Simulation summary

r2SCAN+rVV10 run on Fe6Co [R-3m] finished: mass density = 8.19 g/cm³, decomposition energy (negative if stable) = 7 meV/atom, energy of cohesion = 5.01 eV/atom, density of states at the Fermi level = 0.58 per eV per atom
DFT-HSE06 run on Bi14O24S [Cm, monoclinic] finished: volume = 17.1 Å³ per atom